Computed values

Li₄GaBr₅ (No. 87) | HSE06 | density: 3.558 g/cm³ | mean distance to the nearest neighbour: 2.691 Å | lattice constant a: 8.925 Å | lattice constant c: 5.825 Å | mean distance from the Li site to its 6 nearest neighbours: 2.821 Å